compound  space group  case  functional  remark  result
TiTaC2  Pmmn  W substituting for Ti, 1 in 8  r2SCAN  -  substitutional energy 2.22 eV
Al2GaAs2Sb  P3m1  neutral Ga(Al) defect (next to 1 As and 3 Sb), 24-atom supercell, referenced to the pure elements  PBE+D4  doubtful: it includes the strain energy of another functional's geometry  defect formation enthalpy ΔHf 0.05 eV